Simulation summary

1. monoclinic ZrO2 in P21/c, Nb on Zr's site next to interstitial O, charge -2, spin 1/2, about C1 symmetry, nucleus: Zr with 8 O at 2.08 to 2.52 Å, 3.39 Å from the atom with the most spin: r2SCAN on HSE06 geometries (remark: not checked against measurements) quadrupole coupling eQVzz/h of ⁹¹Zr 36.4 MHz
2. HfZrO4 in Pc, W–Al complex (W_Hf–Al_Zr), polar orthorhombic phase, Hf and Zr in alternate (001) planes, charge -3, spin 1, about C1 symmetry, nucleus: Zr with 7 O at 2.04 to 2.29 Å, 3.44 Å from the atom with the most spin: DD-PBE0 on HSE06 geometries (remark: not checked against measurements) quadrupole coupling eQVzz/h of ⁹¹Zr 18.3 MHz
3. zircon (ZrSiO4), vacancy–Al complex (Vac_O–Al_Si), charge +2, spin 1/2, about C1 symmetry, nucleus: Zr with 8 O at 2.13 to 2.32 Å, 4.73 Å from the atom with the most spin: DD-PBE0 on HSE06 geometries quadrupole coupling eQVzz/h of ⁹¹Zr -23.6 MHz, net spin on the atom (in its Voronoi cell) 0.001 electrons
4. 2H-AlN, Zr–Sc complex (Zr_Al–Sc_Al), charge -1, spin 1, about Cs symmetry, nucleus: Zr with 5 N at 2.09 to 2.71 Å, part of the defect and with the most spin: PBEsol on HSE06 geometries (remark: not checked against measurements) quadrupole coupling eQVzz/h of ⁹¹Zr -29.0 MHz
5. sapphire (Al2O3), Zr–Ca complex (Zr_Al–Ca_Al), charge +2, spin 1, about C1 symmetry, nucleus: Zr with 6 O at 2.00 to 2.10 Å, part of the defect, 5.35 Å from the atom with the most spin: DD-PBE0 on HSE06 geometries quadrupole coupling eQVzz/h of ⁹¹Zr -27.7 MHz, net spin on the atom (in its Voronoi cell) 0.000 electrons